Computed values

Crystal & Space group & System & Method & Result \\
\hline
orthorhombic PbHf$_{3}$O$_{8}$ & No. 71 & biaxially strained by -3% in the (001) plane & DFT-PBEsol & total (electronic + ionic) dielectric constant 26.4 \\
trigonal Ge$_{3}$Si$_{2}$C & No. 156 & biaxially strained by +0.5% in the (10-10) plane & SevenNet-0 (machine-learned potential) & min. optical phonon freq. at Γ (imag. as negative) 70.96 cm-1 \\